| Formula | Method | Remark | Density ρ [g/cm3] | E [GPa] | Cation coordination number (mean) | Mean bond length [Å] | Formation energy [eV per atom] |
|---|---|---|---|---|---|---|---|
| amorphous Ta₁₉.₉Nb₇La₂.₃O₇₀.₈ | r²SCAN+rVV10 | a learned potential made the glass | 6.738 | 89.9 | 5.89 | 2.024 | -3.04 |